DFT results

## Sn3W(PO4)6 (R3)
DFT-r2SCAN results
elastic stiffness C11: 122 GPa
elastic stiffness C12: 16.5 GPa
elastic stiffness C13: 42.0 GPa
elastic stiffness C33: 79.6 GPa
elastic stiffness C44: 44.9 GPa
elastic stiffness C14: -7.7 GPa

## MgZr2Pd2 (P4/mbm)
DFT-r2SCAN results
elastic stiffness C11: 160 GPa
elastic stiffness C12: 105 GPa
elastic stiffness C13: 101 GPa
elastic stiffness C33: 174 GPa
elastic stiffness C44: 49.0 GPa
elastic stiffness C66: 59.7 GPa

## Ba2SiTe5 (Cm)
r²SCAN+rVV10 results
elastic stiffness C46: 1.6 GPa

## CrOSe (C2/m)
DFT-r2SCAN results
elastic stiffness C44: 49.3 GPa
elastic stiffness C55: 58.1 GPa
elastic stiffness C66: 26.6 GPa
elastic stiffness C15: 12.6 GPa
elastic stiffness C25: -2.7 GPa
elastic stiffness C35: -30.2 GPa

## C7H6ClN5Zn (Cc)
r²SCAN+rVV10 results
elastic stiffness C46: -3.4 GPa

## V3O5F (Pc)
r²SCAN+U results
elastic stiffness C44: 114 GPa
elastic stiffness C55: 116 GPa
elastic stiffness C66: 162 GPa
elastic stiffness C15: -6.0 GPa
elastic stiffness C25: -1.2 GPa
elastic stiffness C35: 0.9 GPa

## La5Pd (Cmmm)
DFT-r2SCAN results
elastic stiffness C11: 52.6 GPa
elastic stiffness C12: 21.3 GPa
elastic stiffness C13: 14.9 GPa
elastic stiffness C22: 38.4 GPa
elastic stiffness C23: 21.1 GPa
elastic stiffness C33: 60.6 GPa

## Ca2PtO4 (Pbam)
DFT-r2SCAN results
elastic stiffness C11: 205 GPa
elastic stiffness C12: 105 GPa
elastic stiffness C13: 59.2 GPa
elastic stiffness C22: 184 GPa
elastic stiffness C23: 87.9 GPa
elastic stiffness C33: 308 GPa

## La8Ag2Al (C2/m)
DFT-r2SCAN results
elastic stiffness C11: 64.7 GPa
elastic stiffness C12: 24.7 GPa
elastic stiffness C13: 20.7 GPa
elastic stiffness C22: 58.4 GPa
elastic stiffness C23: 29.7 GPa
elastic stiffness C33: 66.4 GPa

## Np(IO3)4 (P42/n)
r²SCAN+rVV10 results
remark: elastically unstable
elastic stiffness C16: -3.0 GPa

## GeSi2As3 (C2/m)
r²SCAN+rVV10 results
elastic stiffness C44: 25.4 GPa
elastic stiffness C55: 21.0 GPa
elastic stiffness C66: 27.4 GPa
elastic stiffness C15: 14.2 GPa
elastic stiffness C25: 8.0 GPa
elastic stiffness C35: 21.0 GPa

## Ca2TiMoO6 (P-1)
r²SCAN+U results
elastic stiffness C11: 287 GPa
elastic stiffness C12: 152 GPa
elastic stiffness C13: 101 GPa
elastic stiffness C22: 309 GPa
elastic stiffness C23: 104 GPa
elastic stiffness C33: 357 GPa